First-principles data

Al2TaC2 (#12), C2/m order by PET-OMAD-S (machine-learned potential) -> incompressibility 173 GPa
MgY3Rh3Zn2 (Amm2) by PET-MAD-S 1.6 (machine-learned potential) -> incompressibility 92 GPa